First-principles data

## lateral O diffusion within the coincidence-lattice interface of Cu(111) on Ti-terminated TiN(111), 4:3 surface unit cells, twist angle 30°, in-plane strain in TiN of -2.4% and -2.4%
r²SCAN results
remark: this method missed its lab check; an idealized interface
energy of the segregated solute minus that at its most stable site in bulk Cu: -3.07 eV